DFT results

Within HSE06, interstitial B in diamond-cubic Ge (Fd-3m) (remark: a lower state may be missing; a further charge may be stable; this method missed its lab check) is found to have a lowest stable charge of -1 e.
One CH4 molecule in glassy phosphosilicate network of composition Si32P4O74 with 0.125 P atoms per Si (single-cell bottleneck, center-to-nearest-atom distance 2.08 Å in the pristine glass, closest approach 2.08 Å between H and O) was studied in r²SCAN on r²SCAN+rVV10 geometries (remark: not checked against measurements; the glass is a bond-switching model), where its barrier to permeation (highest point of the easiest path through the glass, relative to the free gas) equals 1.42 eV and its barrier to diffusion (highest point of the easiest path through the glass, relative to the lowest site) equals 1.51 eV.
the aqueous conversion of [Pb(C2H7NO)(H2O)4]²⁺ (distorted pentagonal pyramidal, singlet, ligand bound by 1 alcohol OH and 1 amine N, protonated at coordinated alcohol O) to [Pb(C2H7NO)(H2O)2]²⁺ (seesaw, singlet, ligand bound by 1 alcohol OH and 1 amine N, protonated at coordinated alcohol O) (balanced by liquid water; ligand, in any protonation state: ethanolamine) was studied in ωB97M-V/SMD//B3LYP-D4 with no outer waters (remark: not checked against measurements), where its standard Gibbs energy change at 25 °C equals -7.5 kJ/mol.
Within transition-state theory on CCSD(T)//PBE0-D3(BJ), the gas-phase reaction HfCl3(OMe) → HfHCl3 + HCHO (remark: not checked against measurements; the saddle lies below the separated products) is found to have a log10 of the high-pressure rate constant in s⁻¹ (200 °C) of -15.2, a log10 of the high-pressure rate constant in s⁻¹ (300 °C) of -10.1 and a log10 of the high-pressure rate constant in s⁻¹ (400 °C) of -6.5.
A suspended (110)-oriented film, 0.46 nm in thickness, of TiSi2 (Cmcm) (atomic layers: 8, termination: Si on both faces, as-cut spacing to next Si layer: 0.40 Å) was studied in RPBE on rescaled r²SCAN geometries (remark: this method missed its lab check on elements' work functions), where its work function equals 4.80 eV.
A Ga atom (bonded to 5 O at 1.89 to 2.00 Å) in amorphous gallium-zinc oxide (5:1 Ga:Zn) (pristine structure from quench run 1) was studied in r²SCAN with semicore states (remark: such values missed their lab check; a learned potential made the glass), where its quadrupole coupling C_Q of ⁷¹Ga equals 26.7 MHz.
the reaction Sc(CH3CH(CH2)CH3)Cl2* → Sc(CH3C(CH2)CH3)Cl2* + H* on Al/Sc-terminated Al3Sc(111) was studied in harmonic transition-state theory on optB88-vdW//rev-vdW-DF2 (remark: the same calculation in rev-vdW-DF2 missed its lab check on barriers; the barrier may be too low, as DFT didn't follow the whole path), where its log10 of the forward rate constant in s⁻¹ (200 °C) equals 8.5, its log10 of the forward rate constant in s⁻¹ (300 °C) equals 9.3, its log10 of the forward rate constant in s⁻¹ (400 °C) equals 9.9 and its log10 of the backward rate constant in s⁻¹ (300 °C, per site at unit coverages) equals 6.8.
Within ωB97M-V//ωB97X-D3(BJ), the gas-phase dissociation ZnEt(SiMe3)⁻ → ZnEt⁻ + SiMe3 (remark: not checked against measurements; the ion is at best metastable) is found to have a dissociation energy at 0 K of 1.88 eV.
Within PBEsol, NiAs-type PtBi (remark: not checked against measurements) is found to have a Fermi surface area summed over both spins of 31.4 Å⁻², a mean Fermi velocity of 10.1 ×10⁵ m/s and a density of states at the Fermi level of 0.453 states/(eV atom).
The etch step (*O)3Si(OH) + HF(g) → (*O)2SiF(OH) + *OH (HF breaking the Si-O back bond) on a-SiO2 (1.4 free OH nm⁻²) (initial d(Si-O) = 1.62, 1.64, 1.64, 1.66 Å at the reacting Si, 1.64 Å bond broken, cell area 1.45 nm²) was studied in r²SCAN+rVV10 (remark: this method missed its lab check on barriers; one patch of a glass that a learned potential made; one site of one small amorphous model; the surface is metastable, as it has a lower form), where its transition-state energy (relative to the separated reactants) equals 0.41 eV and its reverse barrier equals 0.58 eV.
Within optB88-vdW//rev-vdW-DF2, CCHCHO* → CCHCO* + H* on Cu(111) (remark: the same calculation in rev-vdW-DF2 missed its lab check) is found to have an activation barrier from the adsorbed reactant of 1.25 eV.
the reaction CO* → C* + O* on Si-terminated CoSi2(111) precovered with 16.1 Si per nm² (surface cell area 1.12 nm²) was studied in RPBE//rev-vdW-DF2 (remark: not checked against measurements; the surface itself rearranges), where its reaction energy (each species adsorbed separately) equals 0.51 eV.